Calculated properties

optB88-vdW//r2SCAN+rVV10 run on bare TiN(100), reaction Mo(cht)(CO)3 → MoC10H8O3* (in which its C bonds to the surface's N; Mo(cht)(CO)3 = tricarbonyl(cycloheptatriene)molybdenum), 1.16 nm² cell (remark: r2SCAN+rVV10 missed its lab check on barriers) finished: transition-state energy referenced to the reactants at infinite separation = -0.77 eV
r2SCAN+rVV10 run on non-crystalline Al2O3 with 7.2 surface OH groups per square nanometer, reaction O-H* + Ru(tmm)(CO)3 → O-Ru(CO)3(tmm·H)* (Ru(tmm)(CO)3 = tricarbonyl(trimethylenemethane)ruthenium) at a full inhibitor layer of acetic acid (bound by AcOH + OH* → C2H3O2* + H2O; 5.4 per nm²), less one molecule per cell,, 1.11 nm² cell (remark: not checked against measurements; one patch of a glass that a learned potential made; the reference layer relaxed to a lower form; the slab has a lower form) finished: transition-state energy referenced to the reactants at infinite separation = 1.38 eV, E_TS − E_IS, with the adsorbed state as initial state (IS) = 1.95 eV, transition-state destabilization by the inhibitor (positive if raised), inhibited minus uninhibited surface at their respective best sites = 0.91 eV, reaction energy from the separated reactants to the adsorbed products = 0.85 eV
optB88-vdW//r2SCAN+rVV10 run on bare Mo(110), reaction RuCp2 → Ru(C5H5)* + C5H5* (RuCp2 = bis(cyclopentadienyl)ruthenium), 1.12 nm² cell (remark: r2SCAN+rVV10 missed its lab check on barriers; a higher saddle may lie on the way; crowded by its periodic images) finished: transition-state energy referenced to the reactants at infinite separation = -2.50 eV
ωB97M-V//r2SCAN+rVV10 run on non-crystalline HfO2 with 6.7 surface OH groups per square nanometer, reaction [C2H3O2]* + HfCl4 → Cl* + [C2H3O2]HfCl3* at a full inhibitor layer of acetic acid (bound by AcOH + OH* → C2H3O2* + H2O; 6.7 per nm²), less one molecule per cell,, 1.19 nm² cell (remark: not checked against measurements; an unconfirmed saddle; one patch of a glass that a learned potential made) finished: transition-state energy referenced to the reactants at infinite separation = -0.43 eV, E_TS − E_IS, with the adsorbed state as initial state (IS) = 1.38 eV
HSE06-D3(BJ)//r2SCAN+rVV10 run on Cu2O(100) with a bridging OH density of 5.6 nm⁻², as a model of the native oxide on Cu, reaction Ru(EtCp)2 → C14H17Ru* + H* (by C-H scission; Ru(EtCp)2 = bis(ethylcyclopentadienyl)ruthenium) at a full inhibitor layer of aniline (bound by aniline + OH* → C6H6N* + H2O; 4.2 per nm²), 1.43 nm² cell (remark: not checked against measurements; a surface atom is drawn up, over an unknown barrier; from a constrained structure, not a true saddle) finished: transition-state energy referenced to the reactants at infinite separation = 3.17 eV, E_TS − E_IS, with the adsorbed state as initial state (IS) = 3.91 eV, transition-state destabilization by the inhibitor (positive if raised), inhibited minus uninhibited surface at their respective best sites = 2.73 eV
rev-vdW-DF2//r2SCAN+rVV10 run on amorphous Si3N4 with 4.3 NH2 and 4.3 NH per nm², reaction N-[C2H6ClSi]* + MoCl5 → N-MoCl4* + [C2H6ClSi]Cl at a full inhibitor layer of dichlorodimethylsilane (bound by SiMe2Cl2 + H* → SiC2H6Cl* + HCl; 2.6 per nm²), 1.16 nm² cell (remark: not checked against measurements; from a constrained structure, not a true saddle; its edge-sharing tetrahedra may be unusually reactive; one patch of a glass that a learned potential made; the slab has a lower form) finished: transition-state energy referenced to the reactants at infinite separation = 3.03 eV
rev-vdW-DF2//r2SCAN+rVV10 run on methylated amorphous SiO2 with 2.8 × 10¹⁴ Si-CH3/cm² and 1.4 × 10¹⁴ OH/cm² (SiOCH model), reaction O-H* + Ru(EtCp)(NC4H4) → O-Ru(EtCp)* + pyrrole (Ru(EtCp)(NC4H4) = (ethylcyclopentadienyl)(pyrrolyl)ruthenium) at a full inhibitor layer of (dimethylamino)trimethylsilane (bound by SiMe3(NMe2) + H* → SiC3H9* + C2H7N; 0.7 per nm²), 1.45 nm² cell (remark: not checked against measurements; from a constrained structure, not a true saddle; one patch of a glass that a learned potential made; the slab may have a lower form; the true top may be higher) finished: transition-state energy referenced to the reactants at infinite separation = 0.51 eV, E_TS − E_IS, with the adsorbed state as initial state (IS) = 1.12 eV, transition-state destabilization by the inhibitor (positive if raised), inhibited minus uninhibited surface at their respective best sites = 0.35 eV
rev-vdW-DF2//r2SCAN+rVV10 run on clean Cu(111) surface, reaction Hf(OtBu)4 → C16H35HfO4* + H* (by C-H scission; Hf(OtBu)4 = tetrakis(tert-butoxo)hafnium) at a full inhibitor layer of 3-hexyne (bound by hexyne → C6H9* + ½ H2; 2.7 per nm²), less one molecule per cell,, 1.48 nm² cell (remark: not checked against measurements; the inhibitors move aside, over an unknown barrier) finished: transition-state energy referenced to the reactants at infinite separation = 1.06 eV, E_TS − E_IS, with the adsorbed state as initial state (IS) = 1.93 eV, transition-state destabilization by the inhibitor (positive if raised), inhibited minus uninhibited surface at their respective best sites = 0.59 eV, reaction energy from the separated reactants to the adsorbed products = 0.22 eV
r2SCAN+rVV10 run on bare Pt(111), reaction HfCl4 → HfCl3* + Cl* at a full inhibitor layer of acetylacetone (enol) (bound by Hacac → C5H7O2* + ½ H2; 2.4 per nm²), less one molecule per cell,, 1.67 nm² cell (remark: not checked against measurements; from a constrained structure, not a true saddle) finished: transition-state energy referenced to the reactants at infinite separation = -1.79 eV, E_TS − E_IS, with the adsorbed state as initial state (IS) = 0.37 eV, transition-state destabilization by the inhibitor (positive if raised), inhibited minus uninhibited surface at their respective best sites = -0.10 eV
rev-vdW-DF2//r2SCAN+rVV10 run on amorphous TiO2 with 4.1 OH per nm², reaction O-[C3H9Si]* + HfCl4 → O-HfCl3* + [C3H9Si]Cl at a full inhibitor layer of (dimethylamino)trimethylsilane (bound by SiMe3(NMe2) + H* → SiC3H9* + C2H7N; 3.4 per nm²), 1.46 nm² cell (remark: not checked against measurements; one patch of a glass that a learned potential made; the top may be a constrained point on the way into the layer) finished: transition-state energy referenced to the reactants at infinite separation = 0.18 eV
optB88-vdW//r2SCAN+rVV10 run on clean W(110) surface, reaction Hf(NMe2)4 → C8H23HfN4* + H* (by C-H scission; Hf(NMe2)4 = tetrakis(dimethylamido)hafnium) at a full inhibitor layer of benzenethiol (bound by PhSH → C6H5* + S* + ½ H2; 2.0 per nm²), 1.48 nm² cell (remark: not checked against measurements; an unconfirmed saddle) finished: transition-state energy referenced to the reactants at infinite separation = -0.43 eV, E_TS − E_IS, with the adsorbed state as initial state (IS) = 0.69 eV, transition-state destabilization by the inhibitor (positive if raised), inhibited minus uninhibited surface at their respective best sites = 2.50 eV
optB88-vdW//r2SCAN+rVV10 run on clean Ru(0001) surface, reaction Hf(OtBu)4 → C16H35HfO4* + H* (by C-H scission; Hf(OtBu)4 = tetrakis(tert-butoxo)hafnium) at a full inhibitor layer of butylphosphonic acid (bound by BuPO3H2 → PC4H10O3* + ½ H2; 5.7 per nm²), less one molecule per cell,, 1.57 nm² cell (remark: not checked against measurements; from a constrained structure, not a true saddle; the reference layer relaxed to a lower form) finished: transition-state energy referenced to the reactants at infinite separation = 2.97 eV, E_TS − E_IS, with the adsorbed state as initial state (IS) = 4.18 eV, transition-state destabilization by the inhibitor (positive if raised), inhibited minus uninhibited surface at their respective best sites = 4.69 eV
rev-vdW-DF2//r2SCAN+rVV10 run on hydroxylated m-ZrO2(-111) with 4.5 bridging OH/nm², reaction [C2H5O]* + Ru(EtCp)2 → EtCp* + [C2H5O]Ru(EtCp) (Ru(EtCp)2 = bis(ethylcyclopentadienyl)ruthenium) at a full inhibitor layer of ethanol (bound by EtOH + OH* → C2H5O* + H2O; 4.5 per nm²), less one molecule per cell,, 1.33 nm² cell (remark: not checked against measurements; a higher saddle may lie on the way; from a constrained structure, not a true saddle; the constraint may raise the top) finished: transition-state energy referenced to the reactants at infinite separation = 3.11 eV, E_TS − E_IS, with the adsorbed state as initial state (IS) = 3.84 eV
rev-vdW-DF2 on r2SCAN+rVV10 geometries run on organosilicate glass (SiCOH) with 25% of the bridging O atoms replaced by CH2 (Si32C16O48H32 supercell), reaction Si-O + H2 → Si-H + H-O of one molecule with one Si-O bond, lowest found in a search over such bonds (remark: barely checked against measurements; the glass is a bond-switching model; probably about 0.2 eV too low, to judge by coupled cluster on molecules) finished: transition state energy E_TS (referenced to the free gas and pristine glass) = 2.10 eV
PBE0-D3(BJ) on r2SCAN+rVV10 geometries run on sp²-bonded amorphous phase of BN, reaction B-N + HF → B-F + H-N of one molecule with one B-N bond, at one 1.48 Å bond picked for a low transition state, with the attacked B bonded to 3 N, and the leaving N to 3 B at angles of 102° and 143° to the bond (remark: barely checked against measurements; the glass is a bond-switching model; probably about 0.2 eV too low, to judge by coupled cluster on molecules; the highest of 2 saddles; the H passes by way of another atom) finished: transition state energy E_TS (referenced to the free gas and pristine glass) = -0.36 eV, ΔE‡ relative to the molecule's lowest minimum beside the bond = 0.08 eV
r2SCAN on r2SCAN+rVV10 geometries run on amorphous SiO2 containing one OH for every six silicon atoms (simulated as Si36O75H6), reaction Si-O + H2O → Si-OH + H-O of one molecule with one Si-O bond, at one 1.62 Å bond picked for a low product, with the attacked Si bonded to 4 O, and the leaving O to 2 Si at an angle of 152° to the bond (remark: barely checked against measurements; the glass is a bond-switching model; probably about 0.2 eV too low, to judge by coupled cluster on molecules) finished: transition state energy E_TS (referenced to the free gas and pristine glass) = 1.04 eV, ΔE‡ relative to the molecule's lowest minimum beside the bond = 1.65 eV
r2SCAN on r2SCAN+rVV10 geometries run on MgSiO3 (amorphous), reaction Si-O + NH3 → Si-NH2 + H-O of one molecule with one Si-O bond, at one 1.65 Å bond picked for a low transition state, with the attacked Si bonded to 4 O, and the leaving O to 1 Si and 2 Mg at angles of 93° and 113° to the bond (remark: barely checked against measurements; a learned potential made the glass; other bonds change too; probably about 0.2 eV too low, to judge by coupled cluster on molecules; the search is unsure in glasses with a metal; the highest of 2 saddles) finished: transition state energy E_TS (referenced to the free gas and pristine glass) = 1.23 eV